First-principles data

| compound | space group | case | theory | remark | result |
|---|---|---|---|---|---|
| Ti2CN | I41/amd | Ag on N's site, an ordered alloy | optB86b-vdW on r2SCAN geometries | not checked against measurements | dissolution energy of Ag with bulk Ag and N2 as reference states 7.75 eV |
| rutile-phase TiO2 containing 1 Ba and 2 Ta in place of Ti atoms per 8 formula units | - | lowest-energy configuration found, relaxed to zero stress, space group Cm, parent rutile axes with a ≤ b | PBEsol | the same calculation in PBEsol on the r2SCAN+rVV10 structure missed its lab check; the rutile cell is probably only metastable; the rutile cell is partly reconstructed | ion-clamped dielectric constant in the a direction 4.70; clamped-ion permittivity along the b axis 4.70; ε∞ (E ∥ c) 5.43 |
| HCl-dosed m-ZrO2(-111), initially clean, at an uptake of 5.3 HCl nm⁻² | - | 1.33 nm² surface cell | rev-vdW-DF2//r2SCAN+rVV10 | a rebuilt layer, which a real surface needn't reach | change in vacuum level on surface modification, aligned to the potential in the slab interior 1.03 eV |
| GeO2 | P42/mnm | slip by [100] on (001), between atomic planes 1.44 Å apart | r2SCAN | - | modulus of the Burgers vector for this slip 4.412 angstrom |
| bare C54-TiSi2(001) versus amorphous SiO2 with 4.1 OH per nm² | - | initial uptake of tetrakis(dimethylamido)molybdenum with no inhibitor, precursor at 10 Pa | transition-state theory on r2SCAN+rVV10 (no better than guessing on published processes) | this method missed its lab check on sticking probabilities; first steps on ideal surfaces, not a film's selectivity; one patch of a glass that a learned potential made; the slab has a lower form; this approach missed its lab check on selectivity; uptake on SiO2 may be too high; uptake on TiSi2(001) may be too high | log10(rate on TiSi2(001) / rate on SiO2) at 150 °C 0.0; log10(rate on TiSi2(001) / rate on SiO2) at 250 °C 0.0; log10(rate on TiSi2(001) / rate on SiO2) at 350 °C 0.0 |
| HfO2 | Pca21 | C on O's site next to Si on Hf's site, in its lowest form at each charge | DD-r2SCAN | not checked against measurements | charge-state +1 relaxation volume, Fermi level pinned to the valence band edge -1.1 Å^3; relaxation volume for q = +1, EF at the CBM 0.7 Å^3 |
| wurtzite GaN with Sc on 16.7% of the cation sites | - | (0001) film at +2% biaxial strain, one quasi-random Ga40Sc8N48 cell | r2SCAN+rVV10 | - | effective coordination number of Ga 4.0; average length of bonds to Ga 1.969 angstrom; effective coordination number of Sc 4.0; average length of bonds to Sc 2.090 angstrom; effective coordination number of N 3.9; average length of bonds to N 1.984 angstrom |
| amorphous SiO2 surface bearing 4.1 OH groups per nm² | - | reaction O-H* + MoOCl4 → O-MoOCl3* + HCl at a full inhibitor layer of (dimethylamino)trimethylsilane (bound by SiMe3(NMe2) + H* → SiC3H9* + C2H7N; 2.8 per nm²), less one molecule per cell,, cell footprint 1.45 nm², gas pressure set to 10 Pa | transition-state theory on rev-vdW-DF2//r2SCAN+rVV10 | not checked against measurements; one patch of a glass that a learned potential made; the slab has a lower form; with estimated vibrations | log₁₀ of the net reaction rate per surface site (s⁻¹) at 250 °C, side reactions ignored -4.5; log₁₀ of the net reaction rate per surface site (s⁻¹) at 400 °C, side reactions ignored -3.6; log₁₀ of the net reaction rate per surface site (s⁻¹) at 550 °C, side reactions ignored -3.0 |
| first intermediate in the aqueous cleavage of the Si-N bond of Si(NHSiH3)(OSiH3)(OH)-NHSiH3 (a cluster model of silicon oxynitride) by HF | - | 3 further explicit waters, etchant at 1 mol/L, associative path; at this point: adduct | ωB97M-V/SMD//B3LYP-D4 | - | bond order (Wiberg) of the Si–N linkage to the departing fragment 0.78; IAO-derived charge of the silicon center 1.83 e; q_IAO(leaving N) -1.18 e; Wiberg bond order (WBO) of the new silicon–fluorine bond 0.46 |
| gaseous RuF2Cl2 | - | name: dichlorodifluororuthenium | B2GP-PLYP-D3(BJ)//ωB97X-D3(BJ) | not checked against measurements | first VDE of the corresponding monoanion 4.65 eV |
| CH2C adsorbed on Si-terminated IrSi(011) (axes b < a < c) | - | - | RPBE//rev-vdW-DF2 | the same calculation in rev-vdW-DF2 missed its lab check | energy of formation from CH4(g) and H2(g) 3.06 eV |
| bare molybdenum(110) | - | reaction HBpin → C6H12BO2* + H* (by C-H scission; HBpin = pinacolborane), 1.12 nm² supercell | rev-vdW-DF2//r2SCAN+rVV10 | r2SCAN+rVV10 missed its lab check on barriers | activation energy Ea referenced to the adsorbed state 0.67 eV; energy of the transition state with respect to the separated reactants -1.13 eV |
| amorphous ternary oxide containing indium and gallium in a mole ratio of 3 to 1 | - | O atom (bonded to 1 In and 2 Ga at 1.83 to 2.14 Å), pristine, quenched model 4 | LAK on r2SCAN geometries | such values missed their lab check; a learned potential made the glass | ¹⁷O quadrupole coupling C_Q (eQV_zz/h) 4.82 MHz |
| an isolated pair of neutral Ga and Pt atoms | - | lowest electronic state found, relative to the separate atoms | scalar-relativistic Hartree-Fock | not checked against measurements | potential energy of interaction with the atoms 0.35 Å apart 8368.6 eV; potential energy of interaction with the atoms 0.4 Å apart 5709.3 eV; potential energy of interaction with the atoms 0.45 Å apart 4027.1 eV; potential energy of interaction with the atoms 0.5 Å apart 2893.8 eV; potential energy of interaction with the atoms 0.6 Å apart 1514.5 eV; potential energy of interaction with the atoms 0.7 Å apart 834.5 eV |
| the reaction SiHCl3* → SiHCl2* + Cl* on Si-terminated tetragonal MoSi2(112) | - | - | rev-vdW-DF2 | this method missed its lab check | ETS − EIS, with the adsorbed reactant as initial state 0.56 eV; transition-state energy referenced to the vapour-phase reactant 0.17 eV |
| GaN (000-1) face covered with adsorbed hydrogen | - | reaction GaCl(g) → GaCl* (adsorption of a growth species), fractional H surface coverage 0.75, slab supercell with 1.05 nm² surface area per side | rev-vdW-DF2//r2SCAN+rVV10 | not checked against measurements | adsorption energy E_ads (negative if bound) -1.31 eV |